crystal; symmetry; case; theory; remark; result
nickelous oxide (NiO); #225; Sb_Ni center, substitution level 1/16; DFT (PBE); not the ground state; "density of states within about 0.4 eV of the Fermi level 0.498 states/eV per atom; spin polarisation near the Fermi level -53.51 %; net spin moment of the cell 26.74 μB; largest spin moment on one atom 1.503 μB"
carbon (C); -; Si_C center in a sheet, substitution level 1/32; hybrid DFT (HSE06); doubtful; electron affinity 4.36 eV
Ge₃Sb₆SeS₂Te₉; -; nanosheet; DFT (LDA); doubtful; electron affinity 4.91 eV
Ga3AsSb2; I-4m2; (100) surface, 6.3 Å film; PET-OMat-S+D3(BJ) (machine-learned potential); -; surface energy 0.71 J/m2
Fe₂CoPt₂Mn₂Ni; #12; -; DFT (PBE); -; "density of states within about 0.4 eV of the Fermi level 1.119 states/eV per atom; spin polarisation near the Fermi level -27.44 %; largest spin moment on one atom 3.303 μB; energy of mixing from Fe2CoPt2Ni3 and Fe2CoPt2Mn3 in the C2/m structure -14.12 meV/atom"
ScPdSb; -; slab cut parallel to the (110) plane, ~9 Å thick, indexed on the ordered crystal's axes, outermost Sb replaced by Cd; DFT (PBE); -; density of states within about 0.2 eV of the Fermi level 0.541 states/eV per atom
HfSSe; -; nanosheet; PW91; -; electron affinity 5.10 eV
MoCo₂B₄ (001) surface; #71; slab thickness = 12.3 Å; DFT (r2SCAN); -; surface energy 2.54 J/m2
aluminum monophosphide (AlP); -; slab cut parallel to the (110) plane, thickness ~8 Å, Sb replacing the outermost P atoms; revPBE; -; electron affinity 4.07 eV
CaCuP; #194; -; DFT (r2SCAN); doubtful; density of states within about 0.4 eV of the Fermi level 0.086 states/eV per atom
Nb₃VC₂N₂ (11-20) surface; #187; slab thickness = 7.3 Å; DFT (PBE); -; work function 3.48 eV
Ti7NbC4; R3m; Cl substituting for C (next to 1 Nb and 5 Ti), 12.5% Cl; PW91; -; density of states within about 0.4 eV of the Fermi level 0.747 states/eV per atom
WMo3N4; P-3m1; neutral N vacancy (next to 3 Mo and 3 W), 32-atom cell, from the pure elements; WC; doubtful: it includes the strain energy of another functional's geometry; formation energy 1.91 eV
Ba2N; R-3m; (11-20) surface, 7.9 Å film; DFT (r2SCAN); doubtful; density of states within about 0.2 eV of the Fermi level 0.341 states/eV per atom
ordered W₀.₂₅Mo₀.₇₅S₁.₅Se₀.₅; #8; neutral V_S center (site 5 of 6), supercell size: 24 atoms; PBE+D3(BJ); -; "mean outward shift of the defect site's first shell of neighbours -0.025 Å; largest shift of a host atom 0.051 Å"
Hf₃Zr₂TiN₆; #12; -; DFT (PBEsol); -; volume 11.2 Å³/atom